[r2SCAN meta-GGA] LaTi₂Ir₂ (001) surface (I4/mmm): surface energy = 1.52 J/m2
[r2SCAN meta-GGA] LiMgCuAl (F4̄3m): volume = 15.1 Å³/atom